1. amorphous InGaZnO4 quenched at 3 K/ps, O atom (neighbours Ga at 1.78 Å (which has 4 O), Zn at 1.92 Å (4 O), Zn at 1.95 Å (5 O); 2.55 Å from the defect) at an O vacancy holding one H (charge -1; as H on metal; the missing O was bonded to 2 In, 1 Ga and 1 Zn; nearest metals Zn at 1.7 Å, Ga at 1.7 Å, In at 2.0 Å, In at 2.3 Å and Zn at 3.2 Å): LAK on r²SCAN geometries (remark: such values missed their lab check; a learned potential made the glass; it may ionize in a larger cell; metals trap two of the electrons, and in HSE06 such forms are almost never as stable as charge +1) quadrupole coupling C_Q of ¹⁷O -5.69 MHz, field-gradient asymmetry η 0.65